PBEsol on HSE06 geometries predicts that Na on Mg's site next to a vacancy of Mg in MgO (Fm-3m) (charge -1, spin 1, about C2v symmetry, nucleus: Mg with 6 O at 2.02 to 2.16 Å, 2.02 Å from the atom with the most spin, mean of 2 alike) has a quadrupole coupling eQVzz/h of ²⁵Mg of 3.70 MHz and a net spin on the atom (in its Voronoi cell) of -0.003 electrons. HSE06 predicts that a substitutional Mg impurity at the Si site (MgSi) in 3C-SiC (3C polytype, charge 0, spin 1, about C3v symmetry, nucleus: Mg with 4 C at 2.04 to 2.14 Å, part of the defect, 2.13 Å from the atom with the most spin) has a quadrupole coupling eQVzz/h of ²⁵Mg of -17.9 MHz, a field-gradient asymmetry η of 0.00, a net spin on the atom (in its Voronoi cell) of 0.099 electrons, a net s spin on the atom (in its PAW sphere) of -0.008 electrons, a net p spin on the atom (in its PAW sphere) of 0.036 electrons and a net d spin on the atom (in its PAW sphere) of 0.014 electrons.